DFT results

According to r2SCAN, GaSc [P4/mmm] has an unscreened Drude ħω_p of 4.13 eV, a minimum Drude plasma frequency over polarization directions of 3.56 eV, a position of the lowest plasmon resonance of 14.32 eV, an αs (opaque sample) of 44 %, a fraction of daylight transmitted by a 10-nm-thick film of 24 % and a hyperbolic bandwidth of 0.00 eV.